Q: What does HSE06 give for the complex formed by a Ge-for-Ga substitution and a Cd-for-Ga substitution in GaN (gallium nitride) (charge +1, spin 1/2, about C1 symmetry, nucleus: Ga with 4 N at 1.93 to 1.95 Å, 1.95 Å from the atom with the most spin, the higher in isotropic coupling's size of 2 such) (remark: the isotropic part lacks core polarization)?
A: The isotropic ⁶⁹Ga hyperfine coupling a is -86.6 MHz and the axial ⁶⁹Ga hyperfine coupling b (A∥ = a + 2b) is 1.29 MHz.

Task: estimate the HSE06 result for the complex formed by a Ti-for-Ga substitution and a F-for-O substitution in beta-Ga₂O₃ (C2/m) (charge +1, spin 1/2, on the O site with 3 Ga at a mean 1.91 Å and the Ga site with 6 O at a mean 2.00 Å, about C1 symmetry, nucleus: Ga with 4 O at 1.83 to 1.88 Å, 3.45 Å from the atom with the most spin) (remark: rough, as it's sensitive to the k-mesh; the isotropic part lacks core polarization).
Answer: isotropic ⁶⁹Ga hyperfine coupling a 18.8 MHz and axial ⁶⁹Ga hyperfine coupling b (A∥ = a + 2b) 0.80 MHz